## CH3NCH2 adsorbed on Al-terminated theta-CuAl2(001)
optB88-vdW//rev-vdW-DF2 results
remark: the same calculation in rev-vdW-DF2 missed its lab check
binding energy to the surface (negative if bound): -2.46 eV
formation energy E_f with respect to gaseous CH4, NH3 and H2: 0.59 eV